Calculated properties

Formula & Symmetry & Case & Functional & Remark & Result \\
\hline
PtTeSeS$_3$ & P1 & - & optB88-vdW & doubtful: it includes the strain energy of another functional's geometry & alloy formation enthalpy from the C2/m parent compounds PtTeSe$_4$ and PtTeS$_4$ 3.973 meV per atom \\
Mn$_2$Pd$_3$ & I4/mmm & (101)-oriented surface, 9.0 Å film & PBEsol & not the ground state & magnetic moment 1.84 μB/atom \\
Hf$_3$SnS$_8$ & P2/m & - & HISS & - & theoretical minimum direct band gap 2.484 eV; hole eff. mass (directional harmonic avg.) 0.979 m_0 \\
AgP$_2$F$_{12}$ & P$\bar{1}$ & two-dimensional crystal, 2 layers & vdW-DF-cx & - & work function φ 9.59 eV \\